low-density amorphous InGaZnO4 (4.75 g/cm³), In atom (bonded to 5 O at 2.07 to 2.24 Å), pristine structure from quench run 7 | LAK on r²SCAN geometries (remark: such values missed their lab check, which had only other elements; a learned potential made the glass) | quadrupole coupling C_Q of ¹¹⁵In: -100 MHz